Formula	Space group	Case	Functional	Remark	Result
RuAl2	No. 139	(100) surface, 15.6 Å thick film	RPBE	doubtful: it includes the strain energy of another functional's geometry	surface energy 2.43 J/m²
Zr2Ta3	No. 166	-	PBE	-	density of states within about 0.2 eV of the Fermi level 1.626 states/eV per atom
CoFe	P21/m	(010) surface, 12.0 Å film	PET-OMat-S (machine-learned potential)	-	surface energy 2.34 J/m²
MoAl5	No. 182	(10-10) surface, 12.8 Å thick film	PBE	-	density of states within about 0.2 eV of the Fermi level 0.352 states/eV per atom
ordered In0.8Al0.2P	No. 8	Pb_In defect (site 2 of 4), 1 in every 12 substituted	PBEsol	-	substitution energy 1.57 eV
FeB-type titanium monosilicide	No. 62	(010) surface, 3.6 Å thick film	PBE	-	mean distance to the nearest neighbour 2.489 Å; distance between the film's outermost nuclei 2.118 Å; shortest distance between two atoms 2.400 Å
ordered Ta0.5Nb0.5P	No. 44	(100) surface, 5.0 Å thick film	LDA	-	work function 4.77 eV
ordered Sn0.625Ge0.125Si0.25	No. 121	-	PBEsol	-	density 5.138 g/cm³; mean distance to the nearest neighbour 2.646 Å; lattice constant a 6.156 Å; lattice constant c 12.32 Å; mean distance from Ge to its 4 nearest neighbours 2.635 Å; mean distance from Sn to its 4 nearest neighbours 2.693 Å